{"compound": "IrPTe", "space_group": "P21/c, No. 14", "system": "Sb_P, 1-in-8 replacement", "method": "PET-OMat-S (machine-learned potential)", "ΔE_sub [eV]": 0.97}
{"compound": "Ca2MgS3", "space_group": "Immm, No. 71", "system": "(001) facet, 11.6 Å thick film", "method": "hybrid DFT (HSE06)", "computed min. direct gap [eV]": 3.319}
{"compound": "Y8GaGe3Te4", "space_group": "R-3m, No. 166", "system": "Ge_Te^{0} (site 2 of 2), periodic cell with 32 atoms", "method": "DFT (PBEsol)", "mean density of states in a window of roughly ±0.4 eV centred on EF [states/eV per atom]": 0.504}
{"compound": "MgLaPt", "space_group": "P4/nmm", "system": "Ag substituting for Mg, 1 in 8", "method": "DFT (r2SCAN)", "mean density of states in a window of roughly ±0.4 eV centred on EF [states/eV per atom]": 0.601}
{"compound": "kesterite CZTS", "system": "Ca_Zn, 1-in-4 replacement", "method": "DFT (PBEsol)", "computed largest Eg near the Fermi energy [eV]": 0.204, "computed occupied-unoccupied gap [eV]": 0.204}
{"compound": "IrPt2S6", "space_group": "C2/m, No. 12", "method": "r²SCAN+D3(BJ)", "mean density of states in a window of roughly ±0.4 eV centred on EF [states/eV per atom]": 0.420}
{"compound": "CaMg2S3", "space_group": "P-3m1, No. 164", "system": "Cu_i^{0}, periodic cell with 24 atoms", "method": "r²SCAN+D3(BJ)", "remark": "doubtful", "net spin magnetic moment per cell [μB]": 0.431, "largest local spin magnetic moment μ_spin [μB]": 0.047}
{"compound": "Ti3Ir2Ge3", "space_group": "P-62m, No. 189", "system": "(10-10) facet, 12.2 Å thick film", "method": "DFT (LDA)", "remark": "doubtful: it includes the strain energy of another functional's geometry", "E_surf [J/m2]": 2.33}
{"compound": "PtPd4", "space_group": "I4/m", "system": "(110) surface, 13.0 Å film", "method": "MS-PBEl", "remark": "doubtful: it includes the strain energy of another functional's geometry", "E_surf [J/m2]": 1.76}
{"compound": "Pb2SeTe", "space_group": "I41/amd", "system": "(100) surface, 6.3 Å film", "method": "DFT (r2SCAN)", "conduction band minimum below the vacuum level [eV]": 3.10}
{"compound": "Y7TaIr6Au2", "space_group": "I4/mmm, No. 139", "system": "pair arrangement: intermediate", "method": "HISS", "remark": "doubtful: it includes the strain energy of another functional's geometry", "E_int of the pair (< 0 for attraction) [eV]": 0.089}
{"compound": "ordered Cd0.2Zn0.8S0.8Se0.2", "space_group": "I-4m2, No. 119", "system": "(100) facet, 3.9 Å thick film", "method": "DFT (PBEsol)", "E_surf [J/m2]": 0.39}